First-principles data

Crystal; Space group; Case; Theory; Remark; Result
α-cristobalite SiO2(101) with 4.9 OCH3 per nm²; -; recoil ejection of O from the surface, T = 0 K, cell area A = 1.63 nm², outward recoil ⊥ surface, O bound to 2 substrate Si atoms, height −3.31 Å relative to the topmost atom; r2SCAN+rVV10 on r2SCAN geometries; not checked against measurements; frozen-geometry removal energy E_rem of neutral O 9.58 eV
monoclinic HfO2; P21/c; F on O's site next to Ti on Hf's site, charge -1, spin 1, on the O site with 3 Hf at a mean 2.08 Å, about C1 symmetry, nucleus: Ti with 6 O at 2.13 to 2.34 Å and 1 F at 2.22 Å, part of the defect and with the most spin; DD-PBE0 on HSE06 geometries; "transition-metal guests' couplings missed their lab check; the orbital term is left out, and may be large"; axial component of the ⁴⁷Ti hyperfine tensor, (A∥ − a_iso)/2 -3.18 MHz
Si(100)(2×1)-H, one H atop each dimer atom; -; etch step I(g) → I (on its neighbour Si), with the surface's Si-Si (the named bond) parted, and Si-H formed (the first reaction of I• near the Si-Si dimer bond of (*Si)2(*SiH)SiI), 1.18 nm² supercell; r2SCAN+rVV10; "this method missed its lab check on barriers; a barrierless path may exist; another bond may react more easily; semilocal DFT tends to lower or remove radicals' barriers; the etchant has already bound at the start; the saddle may be that of another motion; without the halogen atom's spin-orbit coupling"; transition-state energy relative to the separated reactants -0.54 eV
C diffusion in the Σ9 symmetric tilt grain boundary of fcc Ir with (221) boundary plane and [1-10] tilt axis; -; -; r²SCAN; this method missed its lab check; "barrier to interstitial diffusion of C along [1-10] 0.63 eV; barrier to interstitial diffusion of C along [11-4] 2.29 eV"
Rh(111) bearing 4.0 terrace Br per nm²; -; etch step *RhBr2 + *Br → RhBr3(g) (the Rh is an adatom, and takes Br from the terrace), 0.99 nm² supercell; r2SCAN+rVV10; "r2SCAN+rVV10's magnetism here may be an artefact; the saddle may be that of another motion"; "rhodium-bromine distance in the transition-state geometry, for the bond that forms 4.07 Å; lower-bound estimate of the imaginary harmonic frequency at the transition state 20 cm-1"
(10-10) face of AlN whose topmost Al atoms each carry one OH and whose topmost N atoms each carry one H; -; band of the O-H stretch of OH bonded to Al (one mode per cell) at the reacting site after the step O-H* + MoO2Cl2 → O-MoO2Cl* + HCl, 0.9 nm² surface cell; rev-vdW-DF2; the product may have lower forms; average length of the stretching bonds 0.971 Å
cubic ScAl; Pm-3m; Ta solute, chemical potentials bounded by the elemental phases or spontaneous vacancy formation, competing compounds not considered; RPBE on r2SCAN geometries; "the same calculation in r2SCAN missed its lab check; this route is in doubt"; "activation energy for Al-vacancy-mediated diffusion at equilibrium under Sc-rich conditions, referenced to the most stable site 3.05 eV; equilibrium E_a for Al-vacancy-assisted diffusion from the ground-state site, Al-rich 3.99 eV"
cubic ZrC; Fm-3m; Mo_i diffusion; r²SCAN; -; "net Bader charge of the Mo atom in the transition state 0.80 e; magnetic moment of Mo at the transition state 0 Bohr magnetons; relaxation volume ΔV_rel at the transition state 26.0 Å³; minimum Mo-C distance at the transition state 1.95 Å; minimum Mo-Zr distance at the transition state 2.21 Å"
a shorted capacitor of polar (Pca21) ZrO2 (111) between Ru(0001) electrodes; -; 6 cation planes thick, hcp Ru strained to fit the film, abrupt single-domain model, polarization counted from cubic fluorite, with 1/2 O removed and 1/2 N added for each outermost cation at its top interface, polarized away from the top interface; PBEsol on r2SCAN+rVV10 geometries; "not checked against measurements; includes any change in the interface's reconstruction"; energy change from the stoichiometric interface (relative to O2 and N2 at 0 K, uncorrected) 2.05 eV per O replaced
wurtzite GaN; P63mc; Fe on Ga's site next to S on N's site, charge +1, spin 5/2, about C3v symmetry, nucleus: Ga with 4 N at 1.94 to 1.98 Å, 4.77 Å from the atom with the most spin; DD-PBE0 on HSE06 geometries; the isotropic part lacks core polarization; "A_iso(⁶⁹Ga) 3.10 MHz; anisotropic part (A∥ − a_iso)/2 of the ⁶⁹Ga hyperfine interaction 0.66 MHz"
ZrSiO4 (amorphous); -; reaction Si-O + NH3 → Si-NH2 + H-O of one molecule with one Si-O bond, for one 1.67 Å Si–O bond chosen for a low-energy transition state, attacked Si bonded to 4 O, leaving O bonded to 1 Si and 2 Zr at 98° and 105° to that bond; PBE0-D3(BJ) on r2SCAN+rVV10 geometries; a learned potential made the glass; "calculated E_LUMO − E_HOMO at Γ for the starting cell without the molecule 6.26 eV; calculated zone-centre energy gap of the cell before the neighbouring molecule reacts 6.12 eV; calculated zone-center band gap of the reacted supercell 6.28 eV"